Simulation summary

Calculations on orthorhombic ordered W0.5Mo0.5Te2 (Pmma, #51) with r2SCAN yield a magnetization M of 0.00 Bohr magnetons per atom.
With vdW-DF3-opt2, we obtain for orthorhombic PdSnSe (palladium tin selenide) (Pca21, #29) a magnetization M of 0.00 Bohr magnetons per atom.
With r2SCAN+rVV10, we obtain for the (010) surface of orthorhombic ZnBe3Se4 (zinc beryllium selenide) (Pmn21, #31) a specific surface energy of 0.60 J m-2.
Calculations on Sr2GeAs4 (I-42d) with HSE06 yield a calculated electronic band gap of 0.71 eV.
Calculations on triclinic K2GeH2 (P-1, #2) with r2SCAN, from the optical spectrum yield a conduction-electron plasma energy of 2.17 eV.
With r2SCAN+U, we obtain for rhombohedral LiCo4GaO8 (lithium cobalt gallium oxide) (R-3m, #166) a ΔEf of -1.54 eV atom⁻¹.
Calculations on rhombohedral ZnMnO3 (zinc manganese oxide) (R3c, #161) with r2SCAN yield a volume per atom of 9.4 Å³ per atom.
With r2SCAN, we obtain for monoclinic VMn5Al2Si10 (vanadium manganese aluminum silicide) (C2, #5) a maximum local magnetic moment of 1.63 μ_B, a magnetic polarization J of 0.00 T and a ferromagnetic stabilization energy relative to the lowest competing magnetic order of -33.5 meV per magnetic atom.
With Boltzmann equation in r2SCAN+rVV10, we obtain for triclinic Ge2Te3 (P1, #1) a fraction of the phonon thermal conductivity carried by interband tunneling at 300 K (r2SCAN BTE) of 19.00 %, a max/min LTC anisotropy at 300 K (DFT-r2SCAN + BTE) of 2.17, a minimum over directions of the lattice thermal conductivity κl at 300 K from r2SCAN Boltzmann transport of 0.26 W/(m K), a r2SCAN Boltzmann-equation mean phonon linewidth relative to frequency at 300 K of 2.10 % and a Tr(κL)/3 at 300 K from DFT (r2SCAN) and the Boltzmann transport equation of 0.42 W/(m K).
Calculations on monoclinic CdMn7In16O32 (cadmium manganese indium oxide) (C2, #5) with r2SCAN+U (remark: the magnetic order is undecided) yield a magnetization M of 0.09 Bohr magnetons per atom.
With r2SCAN, we obtain for the (211) surface of cubic Li-Ni-Be compound LiNi4Be3 (Im-3m, #229) (spin polarisation off) a specific surface energy of 2.41 J m-2.
With r2SCAN, we obtain for LuScMo2C4 (P-3m1) (element: C) a mean screening shift of the C 1s core level of -1.60 eV.